Computed values

Sn2WTh (space group Pnma), (011)-oriented surface; r²SCAN+rVV10; surface energy 1.10 J/m²
IrMg2O4 (space group C222_1), (100)-oriented surface; r²SCAN; surface energy 1.52 J/m²
Al4Ba7Ge9 (space group Fmm2), (121)-oriented surface; r²SCAN; surface energy 0.63 J/m²
Mg2LuSbO6 (space group R3), (11-26)-oriented surface; r²SCAN; surface energy 1.73 J/m²